DFT results

SevenNet-l3i5 (machine-learned potential) predicts that CrPAs [C2/m] (+1.5% shear strain between [010] and [001]) has a strain-induced change in total energy of 0.551 meV atom⁻¹ and a shearing stress of 0.837 GPa. DFT (PBE) gives GaLuO₃ [P6₃/mmc] (+0.5% biaxial strain in the (0001) plane) a strain-induced change in total energy of 0.377 meV atom⁻¹ and a mean biaxial stress (tension positive) of 1.136 GPa. PET-OMat-S (machine-learned potential) predicts that Nb₂TaZrHfN₅ [Imm2] (+3.6% shear strain between [001] and [100]) has a strain-induced change in total energy of 8.897 meV atom⁻¹ and a shearing stress of 6.979 GPa. SevenNet-0 (machine-learned potential) predicts that ordered LiTa₀.₅Nb₀.₅O₃ [C2] (+2% biaxial strain in the (100) plane) has a strain-induced change in total energy of 3.555 meV atom⁻¹ and a mean biaxial stress (tension positive) of 2.219 GPa. DFT (LDA) predicts that a two-dimensional (2D) nanosheet of BiSbIBr₅ (+0.75% biaxial strain in its plane) has a strain-induced change in total energy of 0.355 meV atom⁻¹ and a mean normal membrane stress (tension positive) of 0.121 N/m. DFT (PBE) gives GaInO₃ [R32] (-0.75% biaxial strain in the (10-10) plane) a strain-induced change in total energy of 1.218 meV atom⁻¹ and a mean biaxial stress (tension positive) of -1.994 GPa. PET-OMat-S (machine-learned potential) gives ordered Ge₁.₅Si₁.₅N₄ [R3] (+2% biaxial strain in the (10-10) plane) a strain-induced change in total energy of 11.39 meV atom⁻¹ and a mean biaxial stress (tension positive) of 8.368 GPa. rigid-ion Morse (force field) gives BaTiO3 [Amm2] (+1% biaxial strain in the (001) plane) (remark: doubtful) a strain-induced change in total energy of 2.717 meV atom⁻¹ and a mean biaxial stress (tension positive) of 3.343 GPa. PBE+D3(BJ) predicts that matlockite-type BiOI (+1.6% biaxial strain in the (001) plane) has a strain-induced change in total energy of 4.537 meV atom⁻¹ and a mean biaxial stress (tension positive) of 1.899 GPa. DFT (PBE) predicts that ordered InP₀.₅As₀.₅ [Cm] (-2% uniaxial strain along [100]) has a strain-induced change in total energy of 2.595 meV atom⁻¹ and a tension-positive uniaxial stress of -1.470 GPa. DFT (LDA) gives altaite (PbTe) (+1% biaxial strain in the (001) plane) a strain-induced change in total energy of 2.717 meV atom⁻¹ and a mean biaxial stress (tension positive) of 1.325 GPa. DFT (PBE) gives ordered Ba₀.₅Sr₀.₅TiO₃ [I4mm] (+1.2% biaxial strain in the (001) plane) a strain-induced change in total energy of 3.195 meV atom⁻¹ and a mean biaxial stress (tension positive) of 3.277 GPa. DFT (PBEsol) predicts that ordered HfGe₀.₅Si₀.₅O₄ [I-4] (+1.2% biaxial strain in the (110) plane) has a strain-induced change in total energy of 3.227 meV atom⁻¹ and a mean biaxial stress (tension positive) of 4.652 GPa. SevenNet-l3i5 (machine-learned potential) predicts that CuNi₃ [I4/mmm] (+1.5% uniaxial strain along [110]) has a strain-induced change in total energy of 1.505 meV atom⁻¹ and a tension-positive uniaxial stress of 2.841 GPa. DFT (PBE) gives VHf₂AlO₈ [I-4] (+3.6% biaxial strain in the (001) plane, other dimensions held) a strain-induced change in total energy of 42.31 meV atom⁻¹ and a mean biaxial stress (tension positive) of 16.61 GPa. PET-OMat-S (machine-learned potential) predicts that Cu₁₀ScSr [P6/mmm] (+1.5% uniaxial strain along [0001]) has a strain-induced change in total energy of 1.289 meV atom⁻¹ and a tension-positive uniaxial stress of 1.864 GPa.